Task: estimate the r²SCAN molecular dynamics result for the recoil ejection of Ge from the surface of clean Si0.5Ge0.5(100)-p(2×2) surface with buckled dimers (kick 50° from the outward normal at a random open azimuth to the Ge atom, which has 2 Ge-Ge and 1 Ge-Si bonds to the surface and is outermost, 1.22 nm² cell at 0 K) (remark: not checked against measurements; from the kinematics of one elastic head-on hit from behind, so not a sputtering threshold).
Answer: minimum He ion energy needed to transfer the threshold recoil energy 56.6 eV, minimum Ne ion energy needed to transfer the threshold recoil energy 16.5 eV, minimum Ar ion energy needed to transfer the threshold recoil energy 12.2 eV, minimum Kr ion energy needed to transfer the threshold recoil energy 11.3 eV, minimum Xe ion energy needed to transfer the threshold recoil energy 12.2 eV and knock-on threshold (incident electron energy) 289 keV

Task: estimate the r²SCAN molecular dynamics result for the recoil ejection of F from the surface of F-substituted Si(100)-(2×1):OH,H (1.7 F/nm² replacing OH, originally one OH and one H per dimer with every OH on the same side of the row) (fluorine at a depth of 0.66 Å from the slab's highest atom, attached through 1 F–Si bond, recoiling perpendicularly outward, 0 K, 1.18 nm² cell) (remark: this method missed its lab check on differences between elements' cohesive energies; from the kinematics of one elastic head-on hit from behind, so not a sputtering threshold).
Answer: minimum He ion energy needed to transfer the threshold recoil energy 11.7 eV, minimum Ne ion energy needed to transfer the threshold recoil energy 6.73 eV, minimum Ar ion energy needed to transfer the threshold recoil energy 7.69 eV, minimum Kr ion energy needed to transfer the threshold recoil energy 11.2 eV, minimum Xe ion energy needed to transfer the threshold recoil energy 15.2 eV and knock-on threshold (incident electron energy) 55.2 keV